First-principles data

FeSbO4 (I41md, no. 109), on the lattice of FeBiO4 / GGA-PBEsol (remark: doubtful: two programs disagree under PBEsol) / spin polarisation in the vicinity of the Fermi level: -63.12 %
NiAgPd2Au2 (P3m1) / LDA (remark: doubtful) / spin polarisation in the vicinity of the Fermi level: -30.22 %
Ba2CoB2O6 (R-3m, no. 166), +3.6% biaxial strain in the (0001) plane, other dimensions held / mBEEF / spin polarisation in the vicinity of the Fermi level: -100 % / maximum local spin moment: 2.668 μB
Sc2FeVO6 (R3, no. 146), -2.4% biaxial strain in the (0001) plane, other dimensions held / rMS-RPBEl / spin polarisation in the vicinity of the Fermi level: -13.43 % / maximum local spin moment: 2.606 μB
FeRu5Si4 (P4/mmm) / AM05 (remark: not the ground state) / spin polarisation in the vicinity of the Fermi level: -6.73 % / maximum local spin moment: 2.901 μB
Eu4PdCuZn2 (P-6m2) / HSE03 / spin polarisation in the vicinity of the Fermi level: 39.61 % / maximum local spin moment: 7.051 μB
Y3CoZn2 (P4/mmm, no. 123), at 2 GPa / WC / spin polarisation in the vicinity of the Fermi level: -10.63 % / maximum local spin moment: 0.726 μB
HfCo2Sn (Pm-3m) / GGA-PBEsol / spin polarisation in the vicinity of the Fermi level: -23.54 % / maximum local spin moment: 0.675 μB / magneto-crystalline anisotropy energy per atom (positive values indicate an easy axis): 0.000 meV per atom / MAE per unit volume (positive for easy-axis anisotropy): 0.000 MJ/m³ / orbital contribution to the magnetic moment of the most magnetic element: 0.051 μB / energy relative to the Fm-3m ordering: 141.5 meV per atom
Y2Ni3MnGe4 (P-4m2) / r²SCAN (remark: doubtful) / spin polarisation in the vicinity of the Fermi level: 1.49 %
In3TiSn2O6 (C2/c) / vdW-DF2 (remark: doubtful) / spin polarisation in the vicinity of the Fermi level: -0.01 % / maximum local spin moment: 0.435 μB
FeIr3 (P63/mmc), on the lattice of MoIr3 / OFR2 / spin polarisation in the vicinity of the Fermi level: 55.69 % / maximum local spin moment: 2.895 μB
Au5Ni4 (C2/m, no. 12) / BLYP (remark: doubtful) / spin polarisation in the vicinity of the Fermi level: -60.16 %
Ta2WVTe8 (P3m1, no. 156), +0.8% biaxial strain in the (0001) plane / rev-vdW-DF2 / spin polarisation in the vicinity of the Fermi level: -5.89 % / maximum local spin moment: 0.906 μB / mean in-plane normal stress in the tension-positive convention: 1.008 GPa
Sc2MnCdC (P4/mmm, no. 123), on the lattice of Sc2MnAuC / r²SCAN / spin polarisation in the vicinity of the Fermi level: -6.81 % / maximum local spin moment: 3.154 μB
MnFe2PdNi2 (Pmmm, no. 47) / GGA-PBEsol (remark: not the ground state) / spin polarisation in the vicinity of the Fermi level: 16.01 %
LaCeCu2Ge2 (P-6m2, no. 187), on the lattice of LaCeCu2Si2 / GGA-PBEsol / spin polarisation in the vicinity of the Fermi level: 36.34 % / maximum local spin moment: 0.450 μB
Ba2IrCuO6 (I4/m), +1% biaxial strain in the (100) plane / GGA-PBEsol / spin polarisation in the vicinity of the Fermi level: 45.99 % / mean in-plane normal stress in the tension-positive convention: 1.838 GPa
HfFePd6 (P4/mmm) / r²SCAN (remark: not the ground state) / spin polarisation in the vicinity of the Fermi level: -25.11 % / maximum local spin moment: 3.660 μB
V2SSe3 (Pmn21), +1.5% biaxial strain in the (001) plane / r2SCAN+rVV10 / spin polarisation in the vicinity of the Fermi level: 77.19 % / maximum local spin moment: 1.333 μB / energy relative to the unstrained structure: 3.551 meV per atom / mean in-plane normal stress in the tension-positive convention: 1.897 GPa
UCo2 (Fd-3m, no. 227) / optB86b-vdW / spin polarisation in the vicinity of the Fermi level: 26.44 % / maximum local spin moment: 0.872 μB
NaAc2FeSe6 (Fm-3m, no. 225) / GGA-PBEsol (remark: doubtful) / spin polarisation in the vicinity of the Fermi level: -46.05 %
CoAu3 (Pm-3m, no. 221), on the lattice of CoPt3 / GGA-PBEsol (remark: doubtful) / spin polarisation in the vicinity of the Fermi level: -78.18 %
CeCoSi (P4/nmm, no. 129), +1.5% uniaxial strain along [001] / GGA-PBEsol / spin polarisation in the vicinity of the Fermi level: 76.67 % / maximum local spin moment: 0.650 μB / energy relative to the unstrained structure: 0.652 meV per atom / stress along the uniaxial loading direction (positive for tension): 0.966 GPa
Gd2Au2In (P4/mbm, no. 127) / r²SCAN (remark: doubtful) / spin polarisation in the vicinity of the Fermi level: -16.35 %